Task: estimate the DFT-r2SCAN result for orthorhombic perovskite SmScO₃.
Answer: phononic thermal conductivity κph parallel to the crystallographic a axis at 300 K from the BTE at the r2SCAN level 4.52 W/m·K, lattice contribution to the thermal conductivity along b at 300 K (Boltzmann transport, r2SCAN meta-GGA) 4.21 W/m·K, lattice thermal conductivity along the c axis at 300 K (BTE, r2SCAN) 5.00 W/m·K, mean free path above which phonons carry half of the heat at 300 K (Boltzmann transport, r²SCAN) 65.2 nm, lattice contribution to the thermal conductivity at 300 K (directional average, single isotope per element, r2SCAN + BTE) 4.64 W/m·K and 4-phonon to total scattering rate ratio for heat-carrying modes (phonon BTE, r2SCAN, 300 K) 11.2 %

Task: estimate the DFT-r2SCAN result for the (001) face of Ti₅ON₄ (I4/m, No. 87).
Answer: work function 2.62 eV

Q: What does DFT-r2SCAN give for RhCu4 (I4/m)?
A: The calculated density is 9.88 g/cc, the decomposition energy ΔEd (compound minus competing phases) is 23 meV/atom, the atomization energy per atom is 4.18 eV per atom and the N(EF) is 0.37 per eV per atom.

Q: What does Boltzmann equation in r2SCAN give for TiSn9O20 (C2/m)?
A: The ratio of maximum to minimum directional lattice thermal conductivity at 300 K from the Boltzmann transport equation with the r2SCAN functional is 1.40, the smallest principal value of the lattice thermal conductivity tensor at 300 K from the Boltzmann transport equation with r²SCAN is 20.04 W/m·K, the mean ratio of phonon line width to phonon frequency at 300 K (DFT-BTE, r2SCAN) is 0.97 % and the average κL (r2SCAN, 300 K) is 23.9 W/m·K.

Q: What does DFT-r2SCAN give for the (210) face of V₆AlGe (P4/mmm, No. 123)?
A: The γ_surf is 2.42 J m-2.

Q: What does DFT-r2SCAN give for RbCuZrS₃ (Cmcm, No. 63) (treated as non-magnetic)?
A: The B0 is 43 GPa.

Q: What does r2SCAN+U, with HSE06's ε∞ give for Li₂Ni₃AlO₆ (C2, No. 5)?
A: The maximum electromechanical coupling coefficient k_t² is 0.3 %, the maximum piezoelectric voltage constant g33 is 12.3 mV m/N, the largest ratio of the squared effective piezoelectric coefficient e31,f to the absolute permittivity is 1.2 GPa and the max. thickness-shear k² is 0.5 %.

Task: estimate the DFT-r2SCAN result for Ti₃WN₆ (Cmc2₁, No. 36).
Answer: calculated bandgap 1.15 eV

Task: estimate the r2SCAN+rVV10 result for the (100) surface of TiW7 (P4/mmm).
Answer: γ_surf 3.73 J m-2

Q: What does DFT-r2SCAN give for ordered BeGe₀.₅Si₀.₅P₂ (I-4, No. 82)?
A: The maximum directional lattice thermal conductivity at 300 K from the Boltzmann transport equation with r2SCAN is 77.70 W/m·K.

Task: estimate the DFT-HSE06 result for AgPd₂Se₃ (P-3m1, No. 164).
Answer: calculated minimum direct band gap 0.39 eV

Task: estimate the DFT-r2SCAN result for the (31-1) surface of Sc2AlN (C2/c).
Answer: work function 3.23 eV